Within GGA-PBEsol, ordered CdSe0.5Te0.5 in P-4m2 is found to have an isotropic shear modulus μ (Hill approximation) of 14.88 GPa, an E_Hill of 40.38 GPa, a total energy with respect to the P3m1 structure of -5.71 meV per atom, a Poisson's ratio (Hill) of 0.357 and a longitudinal sound velocity v_l (polycrystalline) of 3.394 km/s.
Within PET-MAD-S 1.6 (machine-learned potential), ZrTaSi2 in P21/m is found to have an isotropic shear modulus μ (Hill approximation) of 103.2 GPa and an E_Hill of 256.3 GPa.